Computed values

[DFT-r2SCAN] CuAu-I ordered In0.5Ga0.5As (space group P-4m2), Pd_Ga, alternating In and Ga (001) planes (real alloy largely random), charge state +1: As Bader charge (mean of 2 atoms, 2.4 Å from defect centre) = -0.50 e, As Bader charge (mean of 2 atoms, 2.5 Å from defect centre) = -0.44 e, In Bader charge (mean of 4 atoms, 4.0 Å from defect centre) = 0.69 e, Ga Bader charge (mean of 2 atoms, 4.2 Å from defect centre) = 0.66 e, In Bader charge (mean of 4 atoms, 4.2 Å from defect centre) = 0.70 e, Ga Bader charge (one atom, 4.3 Å from the defect center) = 0.67 e
[DFT-r2SCAN] cubic gallium monoarsenide, Be_Ga–Li_i center, defect charge of 0: As Bader charge (mean of 3 atoms, 2.2 Å from defect centre) = -0.99 e, Ga Bader charge (mean of 3 atoms, 3.2 Å from defect centre) = 0.58 e, As Bader charge (one atom, 3.4 Å from the defect center) = -0.96 e, As Bader charge (mean of 3 atoms, 3.7 Å from defect centre) = -0.73 e, Ga Bader charge (one atom, 4.1 Å from the defect center) = 0.67 e, Ga Bader charge (mean of 3 atoms, 4.9 Å from defect centre) = 0.67 e